harmonic transition-state theory on optB88-vdW//rev-vdW-DF2 run on N(CH3)2_ads + HCOOH_ads → HN(CH3)2_ads + HCOO_ads over Mo(321) (remark: the same calculation in rev-vdW-DF2 missed its lab check on barriers) finished: log10 of the forward rate constant in site⁻¹ s⁻¹ at 200 °C and unit coverages = 2.4, log10 of the forward rate constant in site⁻¹ s⁻¹ at 300 °C and unit coverages = 4.1, log10 of the forward rate constant in site⁻¹ s⁻¹ at 400 °C and unit coverages = 5.3, log10 kb (s⁻¹ per site, unit coverages) at 300 °C = 1.5
harmonic transition-state theory on rev-vdW-DF2 run on the reaction CCHCH2CCCH2CH2CHO* + O* → CCHCH2CCCH2CH2CO* + OH* on Ru(0001) (remark: this method missed its lab check on barriers; a lower path, on which other bonds change too, may exist) finished: log10 of the forward rate constant in site⁻¹ s⁻¹ at 200 °C and unit coverages = -3.1, log10 of the forward rate constant in site⁻¹ s⁻¹ at 300 °C and unit coverages = -0.2, log10 of the forward rate constant in site⁻¹ s⁻¹ at 400 °C and unit coverages = 1.8, log10 kb (s⁻¹ per site, unit coverages) at 300 °C = 1.0